Computed values

formula	space group	functional	cell length a [Å]	lattice parameter b [Å]	c [Å]
Mg4STe3	Pmm2	HSE06	4.424	8.911	6.205